First-principles data

* Y6Pb3GeSi4 (space group P1): PET-OMAD-S (machine-learned potential) Debye characteristic temperature from elastic data 200.4 K
* ordered Zr0.5Ti0.5GeO4 (space group No. 82): PBEsol Debye characteristic temperature from elastic data 563.7 K
* Ge5C3 (space group No. 121): PBEsol Debye characteristic temperature from elastic data 578.2 K
* La4Y2C3Se3 (space group No. 12): PET-OMat-S (machine-learned potential) Debye characteristic temperature from elastic data 323.8 K